According to PET-OMat-S (machine-learned potential), a Si dopant on a Ge site (Si_Ge) (site 1 of 8) in Y4FeGe8 (space group #25) (substituted fraction x = 1/16) has an energy of substitution of 0.30 eV.

According to SevenNet-0 (machine-learned potential), La4Zn2In (space group R-3m) has an E_f of -0.29 eV per atom.

According to DFT-r2SCAN, Ti2Pt3Ni3 (space group #47) has an a-axis lattice constant of 3.714 Å, a cell parameter along the b axis of 3.794 Å and a c lattice constant of 7.553 Å.

At the DFT-r2SCAN level, CaHf5Al2N2 (space group #2) (long dopant–dopant distance) shows a D(E) averaged from about 0.4 eV below to about 0.4 eV above EF of 0.500 states/eV per atom and a pairwise interaction energy ΔE_int (positive = repulsive) of 0.110 eV.

According to r2SCAN+SOC, beta-Na2ThF6(10-10) (10.4 Å slab) has an ionization potential (IP) of 8.24 eV.

At the vdW-DF-cx level, Mg2Cd3STe4 (space group #160) shows a calculated band gap Eg of 1.02 eV.

At the PBEsol+DMFT level, the (111) surface of Mn2Rh6B (space group Fm-3m) (13.4 Å film) shows a calculated band gap Eg of 0.00 eV.

At the DFT-PBEsol level, Mg3RhCu2 (space group #123) shows a V/N of 14.9 Å3/atom.